Calculated properties

## SrLaVO5 in P21/c
r2SCAN results
V/N: 15.7 A^3/atom

## W2Ta2Ba3Rb2O15 in P-3m1, #164
r2SCAN results
bulk modulus B: 83 GPa

## W2HgSmO8 in P-1, #2, (011)-oriented surface
r2SCAN+rVV10 results
remark: 4f levels left out
ionization energy: 7.74 eV

## InMg2CuTe4 in I-42m, #121, temperature: 300
Boltzmann equation in PET-MAD, on a structure that the potential relaxed and DFT didn't results
MLIP-BTE fraction of phonon thermal conductivity arising from intermode tunneling at 300 K: 0.79 %
4ph share of the total scattering rate of heat-carrying phonons at 300 K (phonon BTE with an ML potential): 17.0 %
Λ at κ_cum/κ_L = 0.5 (MLP-based phonon BTE, 300 K): 162.5 nm
a-axis lattice thermal conductivity at 300 K (BTE, machine-learned potential): 9.23 W/(m K)
lattice contribution to the thermal conductivity along b at 300 K (Boltzmann transport, ML interatomic potential): 9.23 W/(m K)
κ_ph ∥ c (300 K, BTE, ML potential): 7.82 W/(m K)

## WTa2Sb in P42/mmc, #131
r2SCAN+rVV10, with independent particles results
film extinction coefficient at 193 nm: 2.25
film n at 193 nm: 1.81
absorber thickness for OD = 3 at λ = 193 nm: 47 nm

## Sn2Zn4SeS3Cl8 in P2/c, #13
r2SCAN+rVV10 results
V/N: 24.8 A^3/atom

## Bi3LuO6 in Pc, #7
HSE06 results
computed energy gap: 3.58 eV

## Hf3Cs3Ge3SbO16 in R3m, #160, (11-20)-oriented surface
r2SCAN results
remark: perhaps lowered by a distortion
surface energy: 1.09 J/m2

## Pd2GeP2Se in P-1, #2
r2SCAN+rVV10 results
magnetization M: 0.00 μB per atom

## Au2HfSc in Fm-3m, #225
revTPSS results
enthalpy of formation: -0.58 eV per atom

## ZnTi6Li2 in I4/mmm, #139
r2SCAN+rVV10 results
calculated density: 3.95 g/cm^3
E_hull (compound itself excluded from the hull): 142 meV/atom
cohesive energy of the solid: 3.73 eV per atom
electronic density of states at the Fermi level N(E_F): 0.73 per eV per atom

## Ir2Si in Fm-3m, #225, (100)-oriented surface
r2SCAN results
surface energy: 2.29 J/m2